DFT results

formula  functional  remark  amorphous limit of thermal conductivity (Cahill–Pohl) at room temperature [W m-1 K-1]  Cahill-Pohl lower limit to the thermal conductivity at high T [W m-1 K-1]  longitudinal sound velocity [km/s]  shear wave velocity [km/s]
S-Ge-Te glass (46 at.% Ge and 5 at.% Te, balance S)  r²SCAN+rVV10  a learned potential made the glass; its conductivities tend to be high  0.43  0.44  3.18  1.80
Se-Ge-Sb glass (33 at.% Ge and 20 at.% Sb, balance Se)  r²SCAN+rVV10  a learned potential made the glass; its conductivities tend to be high  0.32  0.33  2.60  1.44
Si:H glass (10 at.% H, ρ = 2.313 g/cm³)  r²SCAN+rVV10  a learned potential made the glass  1.1  1.3  7.49  4.24
amorphous Bi58Pb42 oxide  r²SCAN+rVV10  a learned potential made the glass  0.34  0.35  2.16  1.19
amorphous Zr72Ta21Lu7 oxide  r²SCAN+rVV10  a learned potential made the glass  0.97  1.1  5.22  2.76
IZO glass (Zn:In = 70:30)  r²SCAN+rVV10  a learned potential made the glass  0.90  1.0  4.94  2.40
La8.1O57.3B15Si3.1Mg16.5 glass  r²SCAN+rVV10  a learned potential made the glass  1.1  1.3  5.85  3.03
amorphous C94Si6 at 2.103 g/cm³  r²SCAN+rVV10  a learned potential made the glass  1.7  2.8  11.1  6.49
SiLaZrON glass (19.7 at.% Si, 12.2 at.% La, 7.5 at.% Zr, 37 at.% O and 23.7 at.% N)  r²SCAN+rVV10  a learned potential made the glass  0.96  1.1  5.45  2.90
Se-S-As glass (39 at.% S and 18 at.% As, balance Se)  r²SCAN+rVV10  a learned potential made the glass; its conductivities tend to be high  0.27  0.28  2.22  1.21
Ti-doped HfO2 glass (14 cation % Ti)  r²SCAN+rVV10  a learned potential made the glass  0.97  1.1  5.03  2.61
amorphous Ge30Nb26Ta24Hf20 oxide  r²SCAN+rVV10  a learned potential made the glass  0.76  0.81  3.99  2.26
amorphous Zn48Ge30Ga12W10 oxide  r²SCAN+rVV10  a learned potential made the glass  0.84  0.92  4.48  2.31
Sb-Se-Ge glass (36 at.% Se and 24 at.% Ge, balance Sb)  r²SCAN+rVV10  a learned potential made the glass; its conductivities tend to be high  0.31  0.32  2.59  1.43
C-Si-H-O glass (24 at.% Si, 19 at.% H and 5 at.% O, balance C, ρ = 2.405 g/cm³)  r²SCAN+rVV10  a learned potential made the glass  1.7  2.5  9.47  5.59
amorphous Si33Se67  r²SCAN+rVV10  a learned potential made the glass; its conductivities tend to be high  0.25  0.26  2.24  1.19
Ge-Sb-Te glass (34 at.% Sb and 30 at.% Te, balance Ge)  r²SCAN+rVV10  a learned potential made the glass; its conductivities tend to be high  0.33  0.33  2.74  1.55
Ge-S-As-Se glass (26 at.% S, 22 at.% As and 21 at.% Se, balance Ge)  r²SCAN+rVV10  a learned potential made the glass; its conductivities tend to be high  0.37  0.38  2.87  1.60
Si0.605N0.395:H glass (14 at.% H, ρ = 2.393 g/cm³)  r²SCAN+rVV10  a learned potential made the glass  1.3  1.7  8.15  4.81
SiMgON glass (26.3 at.% Si, 14.8 at.% Mg, 41.8 at.% O and 17.1 at.% N)  r²SCAN+rVV10  a learned potential made the glass  1.3  1.7  7.46  4.22
AlSiON glass (19.8 at.% Al, 19.1 at.% Si, 47.7 at.% O and 13.4 at.% N)  r²SCAN+rVV10  a learned potential made the glass  1.4  1.8  7.59  4.34
S-Sb-Ge glass (29 at.% Sb and 21 at.% Ge, balance S)  r²SCAN+rVV10  a learned potential made the glass; its conductivities tend to be high  0.35  0.36  2.75  1.54
silicon magnesium phosphorus oxide glass (Mg/(Si+Mg+P) = 0.21, P/(Si+Mg+P) = 0.21)  r²SCAN+rVV10  a learned potential made the glass  1.1  1.2  5.69  3.35
hafnium lanthanum oxide glass (La/(Hf+La) = 0.36)  r²SCAN+rVV10  a learned potential made the glass  0.81  0.89  4.55  2.34